Computed values

With r2SCAN on HSE06 geometries, we obtain for silver replacing silicon in alpha-quartz silica (P3₂21) (charge -2, spin 1/2, about C2 symmetry, nucleus: Si with 4 O at 1.56 to 1.65 Å, 3.16 Å from the atom with the most spin, mean of 2 alike) (remark: the isotropic part lacks core polarization) an isotropic hyperfine constant a(²⁹Si) of 4.06 MHz and an anisotropic ²⁹Si hyperfine constant b (A∥ = a + 2b) of -1.06 MHz. With HSE06 on r2SCAN geometries, we obtain for an O atom (bonded to 2 In and 2 Zn; 3.24 Å from the defect) at interstitial H (charge -1; as H on metal; nearest metals Ga at 1.5 Å, Zn at 2.5 Å, In at 2.6 Å, Zn at 2.9 Å and In at 3.3 Å) in amorphous InGaZnO4 (cooled at 270 K/ps) (remark: such values missed their lab check; a learned potential made the glass; usually not the lowest form at this charge; the sign means little, as η is near 1) an oxygen-17 quadrupolar coupling C_Q of 2.28 MHz.